Computed values

OH-terminated α-cristobalite SiO2(101) with 4.9 OH nm⁻² as single silanols, reaction O-As(NMe2)2* + H2O → O-As(NMe2)(OH)* + HNMe2 (co-reactant's ligand exchange; following O-H* + As(NMe2)3 → O-As(NMe2)2* + HNMe2; the grafted As is bonded to one O of the surface), periodic cell with a 1.63 nm² cross section by transition-state theory on rev-vdW-DF2//r²SCAN+rVV10 (remark: r2SCAN+rVV10 missed its lab check on barriers) => log10 surface reaction rate constant (s⁻¹, from the adsorbed state, 300 °C) 3.9, log10 surface reaction rate constant (s⁻¹, from the adsorbed state, 400 °C) 5.2